Calculated properties

LDA predicts that a (110) superlattice of rock-salt MgO and CaO (2 and 2 cation planes in turn, stress-free) (remark: not checked against measurements) has an energy relative to 0.5 rock-salt MgO + 0.5 rock-salt CaO of 166.7 meV per formula unit.